With HSE06+D3(BJ), we obtain for hexagonal vanadium diselenide in P63mc (using the TaSe2 cell parameters) a calculated VBM–CBM gap of 0.00 eV.
Calculations on monoclinic Ag2CaCl4 in C2/m with r2SCAN yield a CBM effective mass of 0.45 mₑ.
With PET-OMat-S (machine-learned potential), we obtain for tetragonal W5Mn3 in P4/mmm an enthalpy of formation of 0.14 eV/atom.
With HSE06, we obtain for orthorhombic LaYAl2 in Amm2 a density of electronic states g(E) within roughly 0.2 eV on either side of the Fermi level of 0.691 states/eV per atom and a mean carrier speed at the Fermi energy of 4.366 10⁵ m/s.